β-Si3N4(0001) (6.0 NH2/nm², 6.0 NH/nm²), surface N atom (bonded to 2 H and Si, and to Mo of the adsorbate; donating an H bond to N; level with the adsorbate-free surface's top heavy atom) beside the adsorbed product of the step Mo(CO)6 → Mo(CO)5* + CO, coverage 0.67 per nm² | r²SCAN+rVV10 (remark: the product may have lower forms) | bond length N-H: 1.02 Å | bond length N-Si: 1.77 Å | bond length N-Mo (to the adsorbate): 2.35 Å | hydrogen-bond length from H to its acceptor (donated to N): 2.01 Å
F-terminated α-cristobalite SiO2(101) (4.9 F/nm²), N atom (bonded to H and 2 C, and to Si of the surface) of intact adsorbed HNMe2, coverage 0.61 per nm² | r²SCAN+rVV10 | bond length N-H: 1.02 Å | bond length N-C: 1.48 Å | bond length N-Si (to the surface): 2.07 Å | height above the adsorbate-free surface's top heavy atom: 0.5 Å